{"formula": "single Y adatom on a MoS2 monolayer", "xc": "transition-state theory on PBEsol with r²SCAN+rVV10's prefactor", "remark": "the same calculation in r2SCAN+rVV10 missed its lab check on barriers", "surface-diffusion hop rate per path, lowest-barrier direction, 25 °C [s⁻¹]": 5.6e+06, "surface-diffusion hop rate per path, lowest-barrier direction, 100 °C [s⁻¹]": 8.7e+07, "surface-diffusion hop rate per path, lowest-barrier direction, 250 °C [s⁻¹]": 2e+09, "surface-diffusion hop rate per path, lowest-barrier direction, 400 °C [s⁻¹]": 1.1e+10}
{"formula": "SiCl2SiCl3(ads) → SiCl3(ads) + SiCl2(ads) on PtSi(011) with Si termination, axes b < a < c", "xc": "RPBE//rev-vdW-DF2", "remark": "the saddle is mainly another motion than the bond's breaking; further bonds break past the saddle", "ETS − EIS, with the adsorbed reactant as initial state [eV]": 1.00}
{"formula": "α-cristobalite SiO2(101) with 4.9 single Si-OH groups per nm²", "case": "reaction O-SiMe2(NMe2)* + OH → O-SiMe2(NMeCH2)* + H2O (hydrogen abstraction by a radical; following O-H* + SiMe2(NMe2)2 → O-SiMe2(NMe2)* + HNMe2; the grafted Si is bonded to one O of the surface), surface cell area 1.63 nm²", "xc": "ωB97M-V//r²SCAN+rVV10", "remark": "not checked against measurements", "overall reaction energy, from separated reactants to separated products [eV]": -1.03, "energy of the adsorbed products relative to the separated reactants, before desorption [eV]": -1.26, "energy required to desorb the gaseous product [eV]": 0.23}
{"formula": "polar Pca2₁ Hf0.5Zr0.5O2 containing Pb on 3.12% of cation sites together with compensating O-site vacancies on 1.56% of O sites", "case": "fully relaxed, one Zr16Hf15PbO63 special quasirandom structure (SQS), single-domain, x_1 along the long axis and x_3 along P, with P referenced to fluorite", "xc": "HSE06", "remark": "not checked against measurements", "C11 [GPa]": 346, "C22 [GPa]": 382, "C33 [GPa]": 382, "C23 [GPa]": 122, "C13 [GPa]": 96, "C12 [GPa]": 128}
{"formula": "gas-phase reaction e + AlO(OH) → Al(OH) + O⁺ + 2e", "xc": "CCSD(T)//ωB97X-D3(BJ)", "remark": "not checked against measurements", "thermodynamic energy threshold E_thr at 0 K [eV]": 17.85}
{"formula": "chlorine-on-oxygen substitutional defect in InGaZnO4 (amorphous)", "case": "O site, original bond lengths 1.86 Å (Ga), 1.97 Å (Zn), 2.21 Å (In)", "xc": "DD-PBE0", "remark": "a learned potential made the glass; not checked against measurements; one site in one model", "V_O filling energy per ½Cl2 (charge 0 vacant, +1 occupied, εF at the CBM, negative if energy is released) [eV]": -1.33, "V_O filling energy per ½Cl2 (charge +2 vacant, +1 occupied, εF at the CBM, negative if energy is released) [eV]": -2.28}
{"formula": "Ru(hcp)(0001) / TaN(NaCl-type)(111), 15 atomic planes, Ta-terminated / Ru(hcp)(0001)", "case": "bottom/middle/top, surface cell ratio 4:3:4, ε_max = 0.3%, in-plane rotation of close-packed rows between adjacent crystals 30° (lower interface), 30° (upper interface)", "xc": "r²SCAN + Landauer transport", "remark": "this method missed its lab check on sharp joins of pure metals; an idealized interface; a lower structure may exist", "resistance–area product (RA) [fΩ m²]": 2.16, "1 − T̄ (T̄ = mean electron transmission probability) [%]": 78.2, "Landauer conductance per unit cross-sectional area [×10¹⁵ S/m²]": 0.3621}
{"formula": "cleavage of adsorbed CH3 into adsorbed CH2 and one H adatom on the Si-terminated (021) face of TiSi2 in the C49 structure (lattice constants ordered a < c < b)", "xc": "rev-vdW-DF2", "remark": "this method missed its lab check", "ETS − EIS, with the adsorbed reactant as initial state [eV]": 0.92}
{"formula": "LuSi", "sg": "Cmcm", "case": "r2SCAN structure, axes c < a < b", "xc": "HSE06", "average carrier speed at the Fermi level [×10⁵ m/s]": 6.73}
{"formula": "surface-fluorinated α-Al2O3(0001), 10.2 F nm⁻²", "case": "reaction Al* + 3 F* + 3 H2(g) → Al vacancy + AlH3(g) + 3 HF(g) at a top Al atom (originally bonded to 3 F and 3 O), rebuilt surface structure, A_cell = 1.37 nm²", "xc": "rev-vdW-DF2//r²SCAN+rVV10", "remark": "r2SCAN+rVV10 missed its lab check on which materials etch; the starting site has a lower form; the surface has many rebuilt forms, and lower ones may exist", "overall reaction energy per atom removed [eV]": 9.13}
{"formula": "monoclinic ZrO2", "sg": "P21/c", "case": "Ru on Zr's site, net spin 1 μB at charge -3 and 0 μB at charge -4, in a metastable form at charge -4", "xc": "r2SCAN", "remark": "one charge is never the lowest (negative U); it has rearranged away from the named sites; the host also self-traps holes; such values missed their lab check", "PL FWHM (0 K, hole capture, initial charge -4) [eV]": 0.43}
{"formula": "AlCl3 adsorbed on bare monoclinic HfO2(-111)", "case": "coverage 0.76 per nm², intact", "xc": "rev-vdW-DF2//r²SCAN+rVV10", "remark": "not checked against measurements; counts from the monomer, though the vapour can be largely dimers", "electronic adsorption energy ΔE_ads, exothermic negative [eV]": -3.15}
{"formula": "gaseous (ethyldimethylamine)trihydridoaluminium (AlH3(NEtMe2))", "case": "Al atom (bonded to 3 H and N), isolated molecule", "xc": "r²SCAN+rVV10", "aluminum–hydrogen bond length [Å]": 1.60, "aluminum–nitrogen bond length [Å]": 2.05}
{"formula": "a-Ta2O5 with an OH site density of 4.7 sites/nm²", "case": "tricarbonyl(1,3-cyclohexadiene)ruthenium adsorbed, at a gas pressure of 10 Pa, in a 1.27 nm² simulation cell", "xc": "transition-state theory on optB88-vdW//r²SCAN+rVV10", "remark": "not checked against measurements; one patch of a glass that a learned potential made; the slab has a lower form", "base-10 logarithm of the equilibrium fractional coverage of the intact adsorbate at 250 °C, without reactions": -3.2}
{"formula": "an isolated pair of neutral V and Co atoms", "case": "lowest electronic state found, relative to the separate atoms", "xc": "scalar-relativistic MP2", "remark": "not checked against measurements; less sure, as one determinant describes the pair poorly", "interaction energy at a separation of 0.35 Å [eV]": 2993.1}
{"formula": "Cu", "sg": "Fm-3m, No. 225", "case": "(100) biaxial tension, equal in-plane strains, zero out-of-plane normal stress", "xc": "r2SCAN", "remark": "not checked against measurements", "first-peak true stress of the perfect crystal in biaxial tension [GPa]": 3.48, "nominal equibiaxial strain at the stress maximum [%]": 5, "ideal strength normalized by the biaxial modulus": 0.025}
{"formula": "the aqueous cleavage of the Al-O bond of Al(OH)2(H2O)-OSi(OH)3 (a cluster model of a silicate of Al) by F⁻", "case": "3 further explicit waters, etchant at 1 mol/L, a path on which the metal first binds the new group", "xc": "DLPNO-CCSD(T)/CBS//B3LYP-D4 plus ωB97M-V/SMD solvation", "remark": "this method missed its lab check; the metal has fewer neighbors than in many solids, so may react far more easily than its film; the metal may hold too few waters; ωB97M-V's barriers on metals are below measured ones; forms with a further bridge, which can be much lower, were left out", "Gibbs energy of activation at 25 °C taken as the largest increase from the reactants or any preceding minimum [kJ/mol]": 77.3, "per-bond log10 TST rate (rate in s⁻¹) for 1 M etchant at T = 25 °C": -0.8}
{"formula": "thermal ALD of RhSi on Si-terminated MnP-type RhSi(011) (b < a < c) using RhCl3 followed by SiH2Cl2", "case": "doses: 10 Pa for 2 s then 100 Pa for 10 s, with 5 s purges", "xc": "a mean-field microkinetic model on r²SCAN+rVV10//rev-vdW-DF2 (worse than guessing on published processes)", "remark": "this model missed its lab check; growth from the precursor alone may be false; some by-products' volatility is assumed; saturation is unsure, as dense layers rebuild the surface; self-limited growth, off the film's composition", "net areal density of Rh atoms added per cycle at 100 °C [atoms/nm²]": 0.86, "net areal density of Si atoms added per cycle at 100 °C [atoms/nm²]": 0.00}
{"formula": "reaction H2O2 + GeH2(OH)(SnH3) → H2O + GeH2(OH)(OSnH3) in aqueous solution", "case": "undissociated species, c = 1 mol/L, pure H2O as implicit solvent only", "xc": "DLPNO-CCSD(T)/CBS//B3LYP-D4 plus ωB97M-V/SMD solvation", "remark": "checked against only a few measurements", "reaction Gibbs energy ΔrG at 25 °C [kJ/mol]": -371.2}
{"formula": "the gas-phase ion-pair formation e⁻ + C6F14 → n-C3F7⁺ + n-C3F7⁻ + e⁻", "case": "parent molecule: perfluorohexane", "xc": "r²SCAN-D4//ωB97X-D3(BJ)", "remark": "not checked against measurements", "thermodynamic energy threshold E_thr at 0 K [eV]": 10.70}
{"formula": "the aqueous cleavage of the In-O bond of In(OH)F(H2O)-OIn(OH)2(H2O) (a cluster model of In2O3) by H2O2 (keeping its O-O bond)", "case": "3 further explicit waters, etchant at 1 mol/L, a path on which the metal first binds the new group", "xc": "ωB97M-V/C-PCM//B3LYP-D4", "remark": "this method missed its lab check; the change with temperature is unreliable; the metal has fewer neighbors than in many solids, so may react far more easily than its film; the metal may hold too few waters; ωB97M-V's barriers on metals are below measured ones; forms with a further bridge, which can be much lower, were left out", "per-bond log10 TST rate (rate in s⁻¹) for 1 M etchant at T = 80 °C": 5.2}
{"formula": "a-SiO_x with x = 1.5 (simulation cell: Si44O66)", "case": "reaction Si-O + HF → Si-F + H-O of one molecule with one Si-O bond, for a single 1.66 Å bond selected for its low transition-state energy, attacked Si coordinated by 3 O and 1 Si, leaving O by 2 Si, Si–O–Si angle 121°", "xc": "r²SCAN on r²SCAN+rVV10 geometries", "remark": "barely checked against measurements; the glass is a bond-switching model; probably about 0.2 eV too low, to judge by coupled cluster on molecules; the highest of 2 saddles", "TS energy (relative to the isolated molecule and bare glass) [eV]": 0.35, "reaction barrier measured from the molecule's most stable state beside the bond [eV]": 0.75}
{"formula": "single gas-phase pair of neutral O and Ba atoms", "case": "lowest-energy state found, with respect to the isolated atoms", "xc": "scalar-relativistic CCSD(T)", "remark": "not checked against measurements", "interaction energy at a separation of 0.2 Å [eV]": 8071.3, "interaction energy at a separation of 0.25 Å [eV]": 4968.2, "interaction energy at a separation of 0.3 Å [eV]": 3283.7, "interaction energy at a separation of 0.35 Å [eV]": 2290.2, "interaction energy at a separation of 0.4 Å [eV]": 1638.7, "interaction energy at a separation of 0.45 Å [eV]": 1186.6}
{"formula": "gas-phase ion-pair formation e⁻ + ZrF(NMe2)2 → Zr(NMe2)2⁺ + F⁻ + e⁻", "xc": "ωB97M-V//ωB97X-D3(BJ)", "remark": "not checked against measurements", "thermodynamic energy threshold E_thr at 0 K [eV]": 9.07}
{"formula": "amorphous InGaZnO_x (In/Ga/Zn molar ratio 2/1/2)", "case": "Ga atom (bonded to 4 O; 3.68 Å from the defect) at an O vacancy (charge +2; the missing O was bonded to 3 In; nearest metals In at 2.5 Å, In at 2.5 Å, In at 2.5 Å, In at 3.3 Å and Zn at 3.4 Å)", "xc": "LAK on r²SCAN geometries", "remark": "such values missed their lab check; a learned potential made the glass; includes a lasting rearrangement of the glass", "quadrupole interaction constant C_Q of the ⁷¹Ga nucleus [MHz]": -17.5}
{"formula": "amorphous In-Ga-Zn oxide (In:Ga:Zn = 1:2:1)", "case": "O atom (neighbours Zn at 1.87 Å (which has 3 O), Ga at 1.88 Å (5 O), Zn at 2.09 Å (4 O), In at 2.36 Å (6 O); 2.41 Å from the defect) at an O vacancy (charge +2; the missing O was bonded to 1 Ga and 3 Zn; nearest metals Zn at 2.2 Å, Zn at 2.4 Å, Ga at 2.7 Å, Zn at 2.9 Å and In at 3.5 Å), 1 eV broadening, energy scale calibrated to ZnO's measured peak", "xc": "r²SCAN with a full core hole", "remark": "not checked against measurements; a learned potential made the glass", "O K-edge XANES peak height (absolute cross section, peak 1 of 3) [Mb]": 1.04, "O K-edge absorption cross section at the 2nd of 3 peaks [Mb]": 0.70, "O K-edge XANES peak cross-section (peak 3 of 3) [Mb]": 0.50}
{"formula": "decomposition of N2H4* into NH2NH* and H* over Ir(111) with MeCp preadsorbed at 1.9 × 10¹⁴ cm⁻²", "case": "1.61 nm² surface supercell", "xc": "harmonic transition-state theory on optB88-vdW//rev-vdW-DF2", "remark": "the same calculation in rev-vdW-DF2 missed its lab check on clean surfaces' barriers; any barrier to entering the layer is left out", "log10 γ (reaction probability per gas-phase collision with the surface, no blocking by the layer, 300 °C)": -0.1}
{"formula": "amorphous InGaZnO_x (In/Ga/Zn molar ratio 2/1/3)", "case": "In atom (bonded to 6 O; 3.52 Å from the defect) at an O vacancy (charge 0; the missing O was bonded to 2 In and 1 Zn; nearest metals Zn at 1.7 Å, In at 1.9 Å, In at 2.1 Å, In at 3.3 Å and Zn at 3.5 Å)", "xc": "LAK on r²SCAN geometries", "remark": "such values missed their lab check, which had only other elements; a learned potential made the glass; it may ionize in a larger cell", "nuclear quadrupole interaction constant C_Q(¹¹⁵In) [MHz]": 142}
{"formula": "F/GaN(0001) at θ = 0.75 F per surface Ga", "case": "surface F atom (bonded to Ga; level with the surface's top heavy atom; one of 3 alike)", "xc": "PBEsol ΔSCF on r²SCAN+rVV10 geometries", "remark": "its lab check passed, but had no case like this; the slab has an unscreened polarization field", "F 1s binding energy (referenced to the vacuum level, calibrated to one measured line) [eV]": 690.44}
{"formula": "near-interface Ga dangling bond backed by three N, SiO2 on the polar faces of Al0.25Ga0.75N", "case": "0.6 Å into the Al0.25Ga0.75N from interface 1, the metal face, (0001), of Al0.25Ga0.75N against SiO2, total charge 0, reaction: Ga• + HF → Ga-F + H", "xc": "HISS", "remark": "one path at one site in one model; the released atom ends up bonded, not free; an end point may not be fully relaxed; more than one step, with one saddle converged; the path dips below its end; no saddle lies above both ends; not checked against measurements", "reverse reaction barrier [eV]": 1.17}
{"formula": "amorphous In-Ga-O with In:Ga = 3:1", "case": "Ga atom (neighbours O at 1.80, 1.81 and 1.90 Å; nearest metal Ga at 3.03 Å; 1.95 Å from the defect) with the most spin in its sphere at an O vacancy (charge +1; the missing O was bonded to 2 In and 1 Ga; nearest metals Ga at 2.0 Å, In at 2.3 Å, In at 2.4 Å, Ga at 2.9 Å and In at 3.5 Å)", "xc": "HSE06 on r²SCAN geometries", "remark": "a learned potential made the glass; it may ionize in a larger cell; this form is never the stable one in HSE06", "integrated s spin density within the atom's PAW sphere [electrons]": 0.061, "p contribution to the atom's net spin in its projector augmented-wave (PAW) sphere [electrons]": 0.060, "d component of the site-projected spin magnetisation (PAW sphere) [electrons]": 0.007}
{"formula": "one additional Cl atom incorporated in an amorphous Ti35Si22N43 matrix", "case": "in one cell, at the most stable site, with nearby atoms Ti 2.51, Ti 2.56, Ti 2.70, Ti 3.05, Ti 3.09 Å away", "xc": "r2SCAN", "remark": "a most stable site has a host atom moved to another place, and a lower one may have been missed; a learned potential made the glass", "frequency of the lowest of three localized Cl vibrations with the host held fixed [cm^-1]": 173, "partial-Hessian vibrational frequency (only the Cl atom displaced, middle of three modes) [cm^-1]": 192, "frequency of the highest of three localized Cl vibrations with the host held fixed [cm^-1]": 247}